DFT results

Within rev-vdW-DF2//r²SCAN+rVV10, (1-ethyl-1,4-cyclohexadiene)(ethylbenzene)ruthenium adsorbed on a full inhibitor layer of trimethoxy(propyl)silane (bound by Si(nPr)(OMe)3 + H* → SiC5H13O2* + CH4O; 2.8 per nm²), less one molecule per cell, on amorphous SiO2 with 4.1 OH per nm² (1.45 nm² cell) (remark: not checked against measurements; one patch of a glass that a learned potential made; the slab has a lower form) is found to have an adsorption energy for molecular (undissociated) adsorption, negative if favorable of -0.90 eV.